DFT results

Q: What does HSE06 give for ordered Mg0.25Zn0.25Hg0.5S in I-42m (lattice parameters set to MgCdHg2S4 values) (remark: without LO-TO splitting)?
A: The highest phonon wavenumber at q = 0 (without LO–TO splitting) is 291 cm-1.

Task: estimate the PBEsol result for monoclinic Ga2S3.
Answer: εs 10
Measurements on Ga2S3 (γ, F-43m) find a static permittivity of 7.5 (298 K, infrared reflectivity).

Task: estimate the PBEsol result for PdPbF6 in R-3 (+1% biaxial strain in the (0001) plane).
Answer: εs 10

Q: What does PBEsol give for ordered K3AuSe1.5S0.5 in R3?
A: The E_form is -0.9 eV atom⁻¹.

Q: What does AM05 give for SrAg4 intermetallic in I4/mmm (remark: doubtful: it includes the strain energy of another functional's geometry)?
A: The E_form is -0.1 eV atom⁻¹.

Task: estimate the rVV10 result for Te2SbAsI2 in Pm.
Answer: maximum zone-centre phonon frequency ω_max of the modelled cell 182.6 cm-1 and formation energy referenced to the P21/m phases of TeAsI and TeSbI 5.641 meV per atom

Task: estimate the PET-OMat-S (machine-learned potential) result for FeB-type MnB in Pnma (+2% biaxial strain in the (100) plane, other dimensions held).
Answer: lowest zone-centre optic mode frequency (negative when imaginary) 215.1 cm-1

Q: What does HSE06 give for TiNb3S5Se3 in P3m1?
A: The calculated bandgap energy is 0.0 eV.

Q: What does SevenNet-l3i5 (machine-learned potential) give for Ti2Pt3 in C2/m?
A: The Voigt–Reuss–Hill shear modulus is 58.78 GPa, the aggregate Young's modulus Y (VRH) is 160.2 GPa, the νH is 0.362, the longitudinal sound speed in the polycrystalline material is 4.339 km/s, the isotropic aggregate VS is 2.015 km/s and the Debye temperature derived from elastic moduli is 270.3 K.

Q: What does PET-OMat-S (machine-learned potential) give for TiW2CN2 in P3m1?
A: The E_form is -0.6 eV atom⁻¹.

Q: What does r²SCAN give for RbCuSeTe2 in C2/c?
A: The ρ is 5.294 g/cm³, the mean distance to the closest neighbouring atom is 2.763 angstrom, the unit cell dimension a is 7.345 angstrom, the b-axis length is 10.77 angstrom, the c-axis length is 7.858 angstrom and the conventional-cell β is 102.8 deg.

Q: What does MACE-MPA-0 (machine-learned potential) give for LaHf2Hg3In6 in C2/m?
A: The Voigt–Reuss–Hill shear modulus is 27.09 GPa, the aggregate Young's modulus Y (VRH) is 70.68 GPa, the νH is 0.304, the longitudinal sound speed in the polycrystalline material is 3.042 km/s, the isotropic aggregate VS is 1.613 km/s and the Debye temperature derived from elastic moduli is 186.7 K.

Q: What does PBEsol+DMFT give for Co7In intermetallic in Fm-3m?
A: The largest lasting magnetic moment of any d shell in the paramagnetic regime is 1.031 Bohr magnetons, the maximum instantaneous local moment of a d shell is 1.728 Bohr magnetons and the mass enhancement m*/m is 2.787.

Task: estimate the LDA result for Sc6Co3NiZn2 in I4mm (remark: doubtful: it includes the strain energy of another functional's geometry).
Answer: E_form -0.4 eV atom⁻¹

Task: estimate the GFN1-xTB (tight binding) result for Si5C in P3m1.
Answer: V/N 18 Å3/atom

Task: estimate the r²SCAN result for Ti2Sn3C5 (titanium tin carbide) in R3m.
Answer: electron effective mass m* 0.74 m_0

Q: What does HSE06 give for ordered Cd0.25Zn0.75WO4 in P2 (lattice parameters set to MgZn3W4O16 values)?
A: The calculated bandgap energy is 4.4 eV.

Task: estimate the TM result for Al3NPAs in P3m1 (+0.5% biaxial strain in the (11-20) plane).
Answer: V/N 17 Å3/atom

Q: What does r²SCAN give for ordered Mg0.5Zn0.5RbF3 in Fm-3m (remark: without LO-TO splitting)?
A: The highest phonon wavenumber at q = 0 (without LO–TO splitting) is 482 cm-1.

Q: What does BEEF-vdW give for TaNb2Hg6In3 intermetallic in Cmmm (lattice parameters set to TaNb2Au6In3 values)?
A: The calculated bandgap energy is 0.0 eV.

Task: estimate the LDA result for SrCaHgGe (strontium calcium mercury germanide) in I-4m2.
Answer: V/N 25 Å3/atom

Q: What does r²SCAN give for Be2Si2Bi3Sb in C2?
A: The lowest zone-centre optic mode frequency (negative when imaginary) is 60.58 cm-1.

Q: What does PET-MAD-S 1.6 (machine-learned potential) give for ordered Sn0.375Si0.625 in R3m?
A: The V/N is 25 Å3/atom.

Q: What does HSE03 give for Al5N2P2As in R3m?
A: The calculated bandgap energy is 0.0 eV.

Q: What does MACE-MPA-0 (machine-learned potential) give for Hf2TiMnAl3 intermetallic in P6mm (+2% [11-20] uniaxial strain)?
A: The lowest zone-centre optic mode frequency (negative when imaginary) is 100.7 cm-1.

Q: What does MACE-MPA-0 (machine-learned potential) give for V4InAlC2 in P-6m2?
A: The Voigt–Reuss–Hill shear modulus is 94.25 GPa, the aggregate Young's modulus Y (VRH) is 240.1 GPa, the elastic constant C11 is 313.0 GPa, the elastic constant C12 is 118.3 GPa, the elastic constant C13 is 107.9 GPa and the elastic constant C33 is 298.1 GPa.

Task: estimate the revTPSS result for Sc2Si (scandium silicide) in P-3m1 (remark: doubtful: it includes the strain energy of another functional's geometry).
Answer: E_form -0.2 eV atom⁻¹

Q: What does r2SCAN+rVV10 give for AgCuAl4 intermetallic in R-3m (lattice parameters set to RuCuAl4 values)?
A: The density of states within about 0.2 eV of the Fermi energy is 0.263 states/eV per atom.

Task: estimate the r2SCAN+D3(BJ) result for GaPSiS in P3m1.
Answer: unit cell dimension a 3.549 angstrom, c-axis length 7.712 angstrom, ρ 3.175 g/cm³ and mean distance to the closest neighbouring atom 2.292 angstrom

Task: estimate the PBEsol+DMFT result for YTiC (yttrium titanium carbide) in P4/nmm (lattice parameters set to YTiO values).
Answer: calculated bandgap energy 0.0 eV

Q: What does HSE06 give for ZnCdAs2O7 in Cc?
A: The maximum zone-centre phonon frequency ω_max of the modelled cell is 974.1 cm-1.

Task: estimate the mBEEF result for Mn2CoGa intermetallic in F-43m.
Answer: V/N 13 Å3/atom